Within r²SCAN, LiCoF4 (No. 65) is found to have a ΔEf of -2.53 eV/atom.
Within r²SCAN+rVV10 with independent particles and HSE06's gap, Sn2P2Se6 (P21/c) is found to have an electronic contribution to the relative permittivity at the independent-particle level of 9.91, a polarization anisotropy of the absorption onset of 0.35 eV, a maximum theoretical power conversion efficiency (PCE) of a solar absorber layer 500 nm thick of 19.3 % and a linear absorption coefficient at a wavelength of 589 nm of 1.84 per μm.
LiTaS3 (No. 161) was studied in r²SCAN, where its electron effective mass m* equals 0.60 m₀.
LiRhIn2 (Fm-3m) was studied in GGA-PBEsol, where its ω_log equals 11.7 meV and its product λ⟨ω²⟩ of EPC constant and mean square phonon frequency equals 93 meV².
Within r²SCAN, from the optical spectrum, CaSc2GaC (No. 123) is found to have a Drude plasma frequency of 2.55 eV.
Within r²SCAN+rVV10, Nb5Te4 (No. 87) is found to have a transport spin polarization (negative if minority spins dominate) of 0.0 %, a r.m.s. velocity on the Fermi surface of 3.51 10⁵ m/s, a minimum directional plasma frequency of 2.52 eV, a resistivity × mean free path (ρλ) of 24.1 10⁻¹⁶ Ω m², a ρλ along the best axis of 16.2 10⁻¹⁶ Ω m² and a ρλ along the worst axis of 31.9 10⁻¹⁶ Ω m².
Within HSE, Mg2B2O5 (P-1) is found to have a theoretical smallest direct band-gap energy Eg,dir of 7.34 eV.
rock salt SrO (No. 225) was studied in the Bethe-Salpeter equation (on r²SCAN's bands), where its S1 exciton binding energy (BSE) equals 0.516 eV, its splitting between the lowest singlet and the lowest bright exciton equals 8 meV, its offset above S1 of the lowest singlet exciton that is not optically dark equals 8 meV, its total oscillator strength density of the lowest-lying bright exciton equals 4.33 per nm³, its oscillator strength f of the lowest-energy bright exciton, maximized over light polarization equals 4.3 per nm³ and its singlet–triplet exchange splitting of the lowest exciton equals 45.8 meV.
Within r²SCAN, InZrS2 (No. 160) is found to have a magnetic moment of 0.00 μB per atom.
Within r²SCAN+rVV10, double perovskite Sr2AlTaO6 (No. 225) is found to have a volume of 11.7 Å³ per atom.
Within r²SCAN, CaPtP (No. 109) is found to have a magnetic moment of 0.00 μB per atom.
Within r²SCAN+rVV10, SrGeSeS (No. 4) is found to have a volume of 25.4 Å³ per atom.
Within r²SCAN, Rb2(N3)Cl (No. 139) is found to have a ΔEf of -0.83 eV/atom.
Within r²SCAN, NaLi2PdAu2 (No. 123) is found to have a phonon-limited resistivity along the most conductive direction at room temperature of 4.40 μΩ·cm, a resistivity anisotropy ρ_max/ρ_min of 2.71, a r2SCAN electron-phonon resistivity at 77 K in the Ziman approximation of 1.17 μΩ·cm, a temperature coefficient of resistivity (TCR) due to electron-phonon scattering at room temperature, calculated with r2SCAN of 0.353 % per K, a τ_Drude (300 K, r2SCAN) of 18.4 fs and a ħω_p (r²SCAN) of 6.91 eV.
CsNaHfF6 (No. 216) was studied in r²SCAN+rVV10, where its magnetic moment equals 0.00 μB per atom.
NaSbBr4 (Pnna) was studied in r²SCAN+rVV10, where its theoretical EP at the smallest direct gap equals 0.00 eV.